{"compound": "underdense amorphous InGaZnO4 of density 5.24 g/cm³", "system": "Zn atom (bonded to 4 O; 3.10 Å from the defect) at an O vacancy holding two H (charge +2; as one H on metal and a hydroxyl; the missing O was bonded to 2 Ga and 1 Zn; nearest metals Ga at 1.8 Å, Zn at 2.0 Å, Ga at 2.7 Å, Zn at 3.1 Å and Zn at 3.6 Å)", "method": "LAK on r2SCAN geometries", "remark": "such values missed their lab check; a learned potential made the glass", "quadrupole coupling C_Q of ⁶⁷Zn [MHz]": 39.1}